DFT results

SrCaO2 (space group P-3m1) by HSE06 -> volume 15.3 Å³/atom
Ni3In2Se2 (space group R-3m) by PBEsol -> density of states within about 0.2 eV of the Fermi level 0.534 states/eV per atom
monoclinic RuFeP₂ (space group P2₁/m, No. 11) by PBEsol -> formation energy -0.69 eV/atom
MgZn3S3Te (space group P3m1) by HSE06 (remark: doubtful: it includes the strain energy of another functional's geometry) -> formation energy -0.95 eV/atom
scheelite-type BaWO₄ (space group I4₁/a, No. 88), C2/c starting geometry by r2SCAN -> Poisson's ratio (Hill average) 0.319, longitudinal speed of sound in a polycrystal 3.946 km/s, transverse speed of sound in a polycrystal 2.033 km/s, elastic Debye temperature 264.3 K
monoclinic CoPd₂ (space group C2/m, No. 12), FM state by PBEsol+SOC -> net magnetic moment 0.86 μB/atom
HfTaNb2Ni4Si8 (space group I4mm), spins alternating (110) planes by r2SCAN -> density of states within about 0.4 eV of the Fermi level 0.566 states/eV per atom, largest spin moment on one atom 0.000 μB
Mn2Fe2Co3 (space group R3m) by r2SCAN (remark: doubtful) -> formation energy 0.09 eV/atom
trigonal Zr₃Sn₂S₃Se₇ (space group P3m1, No. 156) by r2SCAN+rVV10 -> formation energy -1.20 eV/atom
monoclinic Ca₂MoO₅ (space group C2, No. 5), ε_biax = -1.5% in the (001) plane by r2SCAN -> theoretical band gap 3.29 eV
V6MnCo (space group Cmmm), +1.5% biaxial strain in the (010) plane by r2SCAN -> theoretical band gap 0.00 eV
Ta8Si (space group I4/mmm) by MACE-MPA-0 (machine-learned potential) (remark: doubtful: the cell is unstable against strain in DFT) -> shear modulus (Hill average) 45.21 GPa, Young's modulus (Hill average) 126.6 GPa, elastic constant C11 254.4 GPa, elastic constant C12 223.1 GPa, elastic constant C13 169.1 GPa, elastic constant C33 267.8 GPa
trigonal MgYRh₂Ga₂ (space group P3̄m1, No. 164) by r2SCAN+SOC -> volume 17.6 Å³/atom
hexagonal W₃TiSe₈ (space group P6̄m2, No. 187) by r2SCAN-L -> density of states within about 0.4 eV of the Fermi level 0.170 states/eV per atom
monoclinic BaTi₂GaO₆ (space group Cm, No. 8) by SevenNet-l3i5 (machine-learned potential) -> shear modulus (Hill average) 49.54 GPa, Young's modulus (Hill average) 129.8 GPa, Poisson's ratio (Hill average) 0.310, longitudinal speed of sound in a polycrystal 5.685 km/s, transverse speed of sound in a polycrystal 2.985 km/s, elastic Debye temperature 435.2 K
CdSc2Zr (space group P4/mmm), +2.25% biaxial strain in the (001) plane by r2SCAN (remark: doubtful) -> energy relative to the unstrained cell 4.764 meV/atom